Calculated properties

Ti2TaNbSi2Ge2 [Pmm2], 2 + 2 superlattice by DFT (LDA) → density of states within about 0.4 eV of the Fermi level 0.569 states/eV per atom
ordered Na0.5Li0.5Ti2O3 [P-3m1], 2/2 SL by revPBE (remark: doubtful: the average over energy may be far from the value at the Fermi level itself, and can even change the other way) → density of states within about 0.4 eV of the Fermi level 0.348 states/eV per atom
ordered NiCuAl0.5In0.5 [P3m1], 1/1 SL by DFT (r2SCAN) → density of states within about 0.4 eV of the Fermi level 0.576 states/eV per atom
AuCuPd [P2/m], 1/1 SL by DFT-PBE → density of states within about 0.4 eV of the Fermi level 0.400 states/eV per atom
AgLi2Bi [Fm-3m] by DFT (LDA) (remark: doubtful: the cell's symmetry or starting geometry may have kept it from a lower structure) → density of states within about 0.4 eV of the Fermi level 0.273 states/eV per atom
cubic Laves phase SrPd2 [Fd-3m] by vdW-DF2 → density of states within about 0.4 eV of the Fermi level 0.399 states/eV per atom
BaAs2 [P6/mmm] by DFT-PBE → density of states within about 0.4 eV of the Fermi level 0.469 states/eV per atom
CdAg [P-6m2], 3 + 3 superlattice by DFT-PBE → density of states within about 0.4 eV of the Fermi level 0.270 states/eV per atom, Drude plasma energy (mean over directions) 7.637 eV, Drude plasma energy (in the basal plane) 7.568 eV, Drude plasma energy (along c) 7.775 eV, resistivity times mean free path, ρλ (mean over directions) 10.92 10⁻¹⁶ Ω m², resistivity times mean free path, ρλ (in the basal plane) 10.58 10⁻¹⁶ Ω m²
ordered Hf0.5Ti0.5Ta0.5Nb0.5N2 [P2], 2/2 SL by DFT-PBE → density of states within about 0.4 eV of the Fermi level 0.418 states/eV per atom
NbWMo6 [Pmmm], 1/1 SL by DFT-PBE → density of states within about 0.4 eV of the Fermi level 0.544 states/eV per atom
Ti4Si2PbGe [Pmmm], 1/1 SL by DFT (LDA) (remark: doubtful: the cell's symmetry or starting geometry may have kept it from a lower structure) → density of states within about 0.4 eV of the Fermi level 0.677 states/eV per atom
alpha-ThSi2-type SrSi2 by DFT-PBEsol → density of states within about 0.4 eV of the Fermi level 0.278 states/eV per atom
CoNiAs2 [P-3m1] by DFT (r2SCAN) → density of states within about 0.4 eV of the Fermi level 0.603 states/eV per atom
ordered Ta0.5Nb0.5C [Pmma] by WC → density of states within about 0.4 eV of the Fermi level 0.426 states/eV per atom
Ga2AlBN2As2 [Pm], 1/1 SL by DFT-PBEsol → density of states within about 0.4 eV of the Fermi level 0.102 states/eV per atom
RuIr [P4/mmm], 3 + 3 superlattice by PBE+SOC → density of states within about 0.4 eV of the Fermi level 1.010 states/eV per atom